Compound; Space group; System; Functional; Remark; Result
gas-phase reaction e + SnH2Br → SnHBr + H⁺ + 2e; -; -; PBE0-D3(BJ)//ωB97X-D3(BJ); not checked against measurements; thermodynamic threshold energy at 0 K 15.22 eV
Ir; Fm-3m; free-standing 1.33 nm thick (111) film, 6 atomic layers, 300 K, current along [1-21]; r²SCAN; not checked against measurements; "width-normalized ballistic conductance 29.9 G₀/nm; ballistic electrical conductance divided by cross-section area 1.74 ×10¹⁵ S/m²; ballistic conductance per unit area relative to bulk 0.874; relative conductivity σ/σ_bulk (constant-τ approximation, same τ for both) 0.690"
clean silicon (001) 2×1 surface under an equibiaxial in-plane strain of −1.5%; -; "reaction Ge2H6(g) → GeH3* + GeH3* (dissociative adsorption; the two halves go to facing atoms of two dimer rows) at whichever two nearby dimer atoms give the lowest path (bare Si and bare Si), A = 2.29 nm² per surface cell"; transition-state theory on rev-vdW-DF2//r2SCAN+rVV10; "r2SCAN+rVV10 missed its lab check on barriers; a state with two lone dangling bonds may have a lower, spin-polarized form"; "log₁₀ of the rate of crossing the barrier from the gas, per free site, in s⁻¹, at p = 1 Torr and T = 400 °C 1.4; log₁₀ of the rate of crossing the barrier from the gas, per free site, in s⁻¹, at p = 1 Torr and T = 600 °C 1.6; log₁₀ of the rate of crossing the barrier from the gas, per free site, in s⁻¹, at p = 1 Torr and T = 800 °C 1.7; log₁₀ of the rate of crossing the barrier from the gas, per free site, in s⁻¹, at p = 1 Torr and T = 1000 °C 1.8; log10 k_ads→TS (k in s⁻¹) at 400 °C 8.1; log10 k_ads→TS (k in s⁻¹) at 600 °C 9.1"
a-InGaZnO4 (low density, 5.53 g/cc); -; "O atom (bonded to 1 In and 2 Ga; 3.13 Å from the defect) at an O vacancy (charge 0; the missing O was bonded to 4 In; nearest metals In at 2.0 Å, In at 2.1 Å, In at 2.5 Å, In at 2.5 Å and Ga at 3.5 Å)"; r²SCAN; "such values missed their lab check; a learned potential made the glass"; "oxygen-17 quadrupolar coupling C_Q 6.07 MHz; electric field gradient asymmetry parameter 0.20"
F-terminated bixbyite Y2O3(111) (3.1 F nm⁻²); -; reaction Y* + 3 F* + 2 Sn(acac)2(g) → Y vacancy + YF(acac)2(g) + 2 SnF(acac)(g) at a top Y atom (originally bonded to 3 O and 3 F), surface area of 1.94 nm² per cell; ωB97M-V//r2SCAN+rVV10; r2SCAN+rVV10 missed its lab check on which materials etch; overall energy of reaction per atom etched 7.36 eV
P–Ta pair (neutral atoms, isolated); -; lowest state found, referenced to the free atoms; scalar-relativistic CCSD(T); "not checked against measurements; lacks spin-orbit coupling, which matters here"; "interaction energy at a separation of 1.8 Å -1.671 eV; interaction energy at a separation of 2 Å -3.926 eV"
TaN; P-6m2, no. 187; vacancies created by randomly removing Ta atoms, 2.9 defects per 100 lattice sites, i.e. 6% of the Ta sublattice; PBEsol; -; "typical nearest-neighbor distance d(Ta–Ta) 2.84 Å; typical nearest-neighbor distance from Ta to N 2.15 Å; typical nearest-neighbor distance d(N–N) 2.80 Å"
clean (010)-oriented NiSi surface (Pnma convention, b shorter than a and c); -; "F atom (bonded to Si of the surface; one of 3 alike) of reacted ClF3 (split into Cl (on Si) and 3 × F (on Si)), coverage 0.89 × 10¹⁴ cm⁻²"; PBEsol ΔSCF on r2SCAN+rVV10 geometries; "not checked against measurements; the thin slab distorts; the surface is metastable, as it has a lower form; other products may be lower"; shift in fluorine 1s binding energy, referred to the vacuum level by adding the adsorbate-free surface's work function, from the average for nonequivalent Cl-bonded F atoms in ClF3 vapor -3.59 eV